LAK on r2SCAN geometries predicts that an In atom (bonded to 5 O at 2.03 to 2.25 Å) in amorphous InGaZnO4 of low density (5.53 g/cm³) (defect-free, quenched sample 6) (remark: such values missed their lab check, which had only other elements; a learned potential made the glass) has a ¹¹⁵In quadrupolar coupling constant C_Q of -225 MHz.